First-principles data

DFT (r2SCAN) gives BAs (F-43m) with O on 3.12% of the As sites (1.1×10²¹ cm⁻³) (periodic array of neutral dopants, at the undoped r2SCAN lattice, lowest competing form, site symmetry 3m) (remark: not checked against measurements) a total-energy difference relative to the preferred form with mm2 site symmetry of 0.23 eV, an average first-shell distance around oxygen of 1.953 Å, a shortest O nearest-neighbor distance of 1.654 Å, a longest bond length around O of 2.849 Å, a displacement of the O atom from its ideal lattice site of 0.52 Å and a magnetic moment per dopant atom of 1 μB.
DFT (r2SCAN) gives Si3Ge (P-4m2) with O on 6.25% of the Ge sites (7.5×10²⁰ cm⁻³) (ordered alloy, periodic array of neutral dopants, at the undoped r2SCAN lattice, a competing form, site symmetry -42m) (remark: not checked against measurements) a total-energy difference relative to the preferred form with mm2 site symmetry of 1.11 eV, an average first-shell distance around oxygen of 2.149 Å and a displacement of the O atom from its ideal lattice site of 0.00 Å.